{"formula": "tetragonal ZnMgNa2Sb2", "sg": "P-4m2", "xc": "PET-OMAD-S (machine-learned potential)", "ω_max(Γ) of the simulation cell [cm⁻¹]": 245.4}
{"formula": "cubic ordered NaCl0.75Br0.25", "sg": "Pm-3m", "xc": "PBEsol", "atomic volume [Å³ per atom]": 23}
{"formula": "rhombohedral Sn2ZnMgO6", "sg": "R3", "xc": "PBEsol", "atomic volume [Å³ per atom]": 11}
{"formula": "orthorhombic Sn3S2Se", "sg": "Immm", "xc": "PBEsol", "E_form [eV/atom]": -0.5}
{"formula": "cubic WVNbTi", "sg": "F-43m", "case": "-0.75% biaxial strain in the (001) plane", "xc": "WC", "theoretical electronic band gap [eV]": 0.0}
{"formula": "monoclinic ordered Ga0.25Al0.75N", "sg": "Cm", "case": "-0.5% biaxial strain in the (001) plane", "xc": "PET-OMAD-S (machine-learned potential)", "atomic volume [Å³ per atom]": 11}
{"formula": "monoclinic Al3In3P5As", "sg": "Cm", "xc": "PBEsol", "m_h* (harmonic average over directions) [m₀]": 0.290, "VRH shear modulus G [GPa]": 36.34, "Hill Young's modulus E_H [GPa]": 93.66, "Voigt-Reuss-Hill Poisson ratio ν_VRH": 0.289, "Vickers hardness (empirical model) [GPa]": 5.487}
{"formula": "tetragonal Ir4TiSc3", "sg": "P4/mmm", "xc": "SCAN", "density of states within about 0.2 eV of the Fermi energy [states/eV per atom]": 0.381}